crystal & space group & system & method & remark & result \\
\hline
Pb2SeTe & #129 & (001) plane strained biaxially by +2.4% & GFN1-xTB (tight binding) & - & cell volume per atom 29.5 Å³/atom \\
HfTiPtSe6 & #156 & - & rVV10 & without LO-TO splitting & highest phonon wavenumber at q = 0 (without LO–TO splitting) 260 cm^-1 \\